First-principles data

[HSE03] Al5S6 in C2/m, No. 12: computed E_gap = 0.00 eV
[PBEsol] (11-20)-oriented NbScN2 surface in P63/mmc, No. 194, 6.1-Å-thick slab: computed E_gap = 0.00 eV